Calculated properties

According to r²SCAN, AlCuTi₂ (P4/mmm) (under +5.4% shear between [001] and [110]) has a mean NN distance of 2.658 Å, a minimum distance from Ti to its nearest neighbors of 2.593 Å and a longest Ti–neighbour distance in the first coordination sphere of 2.896 Å.
At the GGA-PBEsol level, Ca3Ag3SbPAs (P-6) (+1% biaxial strain in the (0001) plane, other dimensions held) shows a mean NN distance of 2.813 Å, a minimum distance from Sb to its nearest neighbors of 2.829 Å and a longest Sb–neighbour distance in the first coordination sphere of 3.133 Å.
According to GGA-PBE, scandium niobate (ScNbO₄) (Cmmm) (under +4.5% shear between [001] and [100]) has a mean NN distance of 2.003 Å, a minimum distance from Sc to its nearest neighbors of 2.057 Å and a longest Sc–neighbour distance in the first coordination sphere of 2.169 Å.
At the GGA-PBEsol level, O₆RuTiV₂ (R3) ((0001) in-plane biaxial strain of +1%, no out-of-plane cell relaxation) shows a mean NN distance of 1.966 Å, a minimum distance from Ti to its nearest neighbors of 1.935 Å and a longest Ti–neighbour distance in the first coordination sphere of 2.074 Å.
At the LDA level, TiIr3O8 (P2/m) (+3% uniaxial strain along [001], other dimensions held) shows a mean NN distance of 1.975 Å, a minimum distance from Ti to its nearest neighbors of 1.984 Å and a longest Ti–neighbour distance in the first coordination sphere of 1.985 Å.
At the GGA-PBEsol level, Hf₄N₃V (P6₃/mmc) (fixed Hf₄AlN₃ cell) shows a mean NN distance of 2.320 Å and a ⟨dNN⟩ (V site, 12-fold coordination) of 3.016 Å.
According to GGA-PBEsol, GeNi₃Si (Cmcm) (under +4.5% shear between [001] and [100]) has a mean NN distance of 2.300 Å, a minimum distance from Ni to its nearest neighbors of 2.281 Å and a longest Ni–neighbour distance in the first coordination sphere of 2.658 Å.
At the GGA-PBEsol level, CeH₆Sr (R-3m) (under +3.38% shear between [0001] and [1-100]) shows a mean NN distance of 2.118 Å, a minimum distance from Ce to its nearest neighbors of 2.242 Å and a longest Ce–neighbour distance in the first coordination sphere of 2.469 Å.
According to GGA-PBE, ordered Sn₀.₅Ge₀.₅Sb₂S₄ (Cm) (fixed SnGeSb₄Se₈ cell) has a mean NN distance of 2.502 Å and a mean distance between the S site and its first-shell neighbors of 2.843 Å.
According to GGA-PBE, ordered Zr₀.₅Hf₀.₅H (Pmm2) (fixed ZrTiH₂ cell) has a mean NN distance of 1.955 Å and a ⟨dNN⟩ (Hf site, 4-fold coordination) of 1.946 Å.
According to GGA-PBE, vanadium monoxide (VO) (I4/mmm) (under +3.6% shear between [110] and [001]) has a mean NN distance of 2.136 Å, a minimum distance from V to its nearest neighbors of 2.136 Å and a longest V–neighbour distance in the first coordination sphere of 2.146 Å.
At the PBE+D3(BJ) level, Y2Te2S (R-3m) (on the lattice of Bi2Te2S) shows a mean NN distance of 2.958 Å and a ⟨dNN⟩ (Y site, 6-fold coordination) of 2.959 Å.
According to r²SCAN, Al₂O₅Zr (Cmcm) (under +1.12% shear between [100] and [001]) has a mean NN distance of 1.882 Å, a minimum distance from Zr to its nearest neighbors of 2.000 Å and a longest Zr–neighbour distance in the first coordination sphere of 2.275 Å.
According to GGA-PBEsol, a two-dimensional crystal of ordered Hf₀.₅Zr₀.₅Se₂ (fixed HfZrS₄ cell) has a mean NN distance of 2.639 Å, a z_max − z_min of the atomic positions of 3.258 Å and a ⟨dNN⟩ (Se site, 3-fold coordination) of 2.645 Å.
According to PBE+D3(BJ), ordered Mg₀.₅Zn₀.₅Cl₂ (C2/m) ((100) in-plane biaxial strain of +3.6%, no out-of-plane cell relaxation) has a mean NN distance of 2.514 Å, a minimum distance from Mg to its nearest neighbors of 2.532 Å and a longest Mg–neighbour distance in the first coordination sphere of 2.540 Å.
At the GGA-PBEsol level, a two-dimensional crystal of cobalt chromate (CoCrO₄) shows a mean NN distance of 1.870 Å, a z_max − z_min of the atomic positions of 1.924 Å, a unit cell dimension a of 2.808 Å, a unit cell dimension b of 4.844 Å and a ⟨dNN⟩ (Co site, 6-fold coordination) of 1.868 Å.
At the GGA-PBEsol level, Pb2ZrTiO6 (Pmm2) (-2.25% biaxial strain in the (001) plane, other dimensions held) shows a mean NN distance of 2.020 Å, a minimum distance from O to its nearest neighbors of 1.769 Å and a longest O–neighbour distance in the first coordination sphere of 2.065 Å.
According to PBE+D3(BJ), 1T-HfS2 (P-3m1) (-1.5% biaxial strain in the (0001) plane, other dimensions held) has a mean NN distance of 2.524 Å, a minimum distance from S to its nearest neighbors of 2.524 Å and a longest S–neighbour distance in the first coordination sphere of 2.524 Å.
According to GGA-PBEsol, OsFeSb3As (Pm) (+3% uniaxial strain along [010], other dimensions held) has a mean NN distance of 2.489 Å, a minimum distance from As to its nearest neighbors of 2.388 Å and a longest As–neighbour distance in the first coordination sphere of 2.799 Å.
At the GGA-PBE level, O₄TiV (I-4m2) ((001) in-plane biaxial strain of +3.6%, no out-of-plane cell relaxation) shows a mean NN distance of 1.973 Å, a minimum distance from O to its nearest neighbors of 1.950 Å and a longest O–neighbour distance in the first coordination sphere of 2.007 Å.
At the GGA-PBEsol level, ordered TiPtGe₀.₆Si₀.₄ (R3m) ((0001) in-plane biaxial strain of +2.4%, no out-of-plane cell relaxation) shows a mean NN distance of 2.555 Å, a minimum distance from Ti to its nearest neighbors of 2.522 Å and a longest Ti–neighbour distance in the first coordination sphere of 2.613 Å.
According to GGA-PBE, hafnium diselenide (HfSe₂) (P2₁/c) ((100) in-plane biaxial strain of +2%, no out-of-plane cell relaxation) has a mean NN distance of 2.693 Å, a minimum distance from Hf to its nearest neighbors of 2.646 Å and a longest Hf–neighbour distance in the first coordination sphere of 2.899 Å.
According to GGA-PBE, C₂CdInSc (P-4m2) (fixed ScZnInC₂ cell) has a mean NN distance of 2.298 Å and a ⟨dNN⟩ (Cd site, 4-fold coordination) of 2.274 Å.
According to GGA-PBEsol, CuInW2O8 (C2/c) (+2.4% biaxial strain in the (100) plane, other dimensions held) has a mean NN distance of 1.912 Å, a minimum distance from In to its nearest neighbors of 2.158 Å and a longest In–neighbour distance in the first coordination sphere of 2.264 Å.
At the GGA-PBEsol level, Se₄VZr (Pc) ((001) in-plane biaxial strain of -3.6%, no out-of-plane cell relaxation) shows a mean NN distance of 2.479 Å, a minimum distance from Se to its nearest neighbors of 2.375 Å and a longest Se–neighbour distance in the first coordination sphere of 2.697 Å.
According to GGA-PBE, B20 cobalt monosilicide ((001) in-plane biaxial strain of +1%, no out-of-plane cell relaxation) has a mean NN distance of 2.327 Å, a minimum distance from Co to its nearest neighbors of 2.327 Å and a longest Co–neighbour distance in the first coordination sphere of 2.746 Å.
According to r²SCAN, MgNbO₆Ta (P-42₁m) (-2.4% strain along [001], no Poisson relaxation) has a mean NN distance of 1.973 Å, a minimum distance from Ta to its nearest neighbors of 1.962 Å and a longest Ta–neighbour distance in the first coordination sphere of 1.987 Å.
At the GGA-PBEsol level, Sc2Ti2O7 (Fd-3m) (remark: doubtful) shows a mean NN distance of 1.980 Å, a unit cell dimension a of 9.770 Å and a ⟨dNN⟩ (Sc site, 8-fold coordination) of 2.285 Å.
According to GGA-PBE, Sr2HfO4 (I4/mmm) (on the lattice of Sr2RhO4) has a mean NN distance of 2.119 Å and a ⟨dNN⟩ (Hf site, 6-fold coordination) of 2.010 Å.
At the PBE+D3(BJ) level, PtS₃SeSn (P3m1) ((0001) in-plane biaxial strain of +1.6%, no out-of-plane cell relaxation) shows a mean NN distance of 2.527 Å, a minimum distance from Pt to its nearest neighbors of 2.426 Å and a longest Pt–neighbour distance in the first coordination sphere of 2.431 Å.
At the GGA-PBEsol level, O₆Pb₂SnTi (Pmm2) ((001) in-plane biaxial strain of +1.5%, no out-of-plane cell relaxation) shows a mean NN distance of 2.058 Å, a minimum distance from Ti to its nearest neighbors of 1.765 Å and a longest Ti–neighbour distance in the first coordination sphere of 2.055 Å.
At the r²SCAN+D3(BJ) level, W2Hf2S7Se (Pm) (on the lattice of W2Mo2S7Se) shows a mean NN distance of 2.421 Å and a ⟨dNN⟩ (Hf site, 6-fold coordination) of 2.497 Å.